First-principles data

intermetallic Sc2NiIrAl4 (space group Amm2), Ir-193 Mossbauer data / DFT-r2SCAN / Ir IS vs. Ir metal 1.28 mm/s
Ni5Rh4Ir (space group C2/m), 193Ir Mössbauer spectrum / DFT-r2SCAN / Ir IS vs. Ir metal 0.81 mm/s
intermetallic Nb3Ir2Pt (space group P4/mmm), Ir-193 Mossbauer data / DFT-r2SCAN / Ir IS vs. Ir metal 1.13 mm/s
ScNiIrSi3 (space group I4/mmm), 193Ir Mössbauer spectrum / DFT-r2SCAN / Ir IS vs. Ir metal 0.16 mm/s
Y4IrIn (space group F-43m), 193Ir Mössbauer spectrum / DFT-r2SCAN / Ir IS vs. Ir metal 2.52 mm/s
LaTaIr2Al (space group I-4m2), 193Ir Mössbauer spectrum / DFT-r2SCAN / Ir IS vs. Ir metal 2.15 mm/s
Al3CuIrCoHf3 (space group P-6), Ir-193 Mossbauer data / DFT-r2SCAN / Ir IS vs. Ir metal 1.46 mm/s
Rb2TlIrCl6 (rubidium thallium iridium chloride) (space group Pmmn), Ir-193 Mossbauer data / r²SCAN+rVV10 / Ir IS vs. Ir metal -2.01 mm/s
IrPdGe2 (iridium palladium germanide) (space group P2_1/m), Ir-193 Mossbauer data / DFT-r2SCAN / Ir IS vs. Ir metal -0.50 mm/s
intermetallic La3NiIr2Sn3 (space group P-62m), Ir-193 Mossbauer data / DFT-r2SCAN / Ir IS vs. Ir metal 1.04 mm/s
intermetallic Ca2IrIn3 (space group P6_3/mmc), Ir-193 Mossbauer data / DFT-r2SCAN / Ir IS vs. Ir metal -0.67 mm/s
MgIrCuIn (space group F-43m), 193Ir Mössbauer spectrum / DFT-r2SCAN / Ir IS vs. Ir metal 0.10 mm/s / quadrupole splitting ΔEQ of Ir 0.00 mm/s